Compound & Symmetry & Theory & Density of states N(E) averaged over approximately E$_F$ ± 0.4 eV [states/eV per atom] & ΔH$_{mix}$ relative to Ta$_5$NbN$_3$ (Cm) and Ta$_5$NbC$_3$ (Cm) [meV/atom] \\
\hline
NbTa$_5$C$_2$N & #1 & r²SCAN & 0.316 & -14.17 \\